At the HSE06 hybrid DFT level, Cs substituting for Rb in Rb2KCoH6 (space group Fm-3m) (1 in 8) shows a theoretical largest energy gap near the Fermi level of 4.364 eV and a theoretical ε(lowest unoccupied) − ε(highest occupied) of 4.364 eV.